Simulation summary

Calculations on a thortveitite-type scandium pyrosilicate(110) slab (10.2 Å slab) with DFT (PBE) (remark: doubtful: it includes the strain energy of another functional's geometry) yield a surface energy of 0.80 J/m2.
Calculations on a CaSiGe(11-20) slab in R3m (5.8 Å slab) with r2SCAN+D3(BJ) yield a calculated band gap of 0.00 eV.